Computed values

With HSEsol, we obtain for SiGeO4 (space group P21) a theoretical band gap of 6.13 eV.
With revPBE, we obtain for the (010) surface of Sc2GaN3 (space group Immm) (8.9 Å film) a theoretical band gap of 0.93 eV.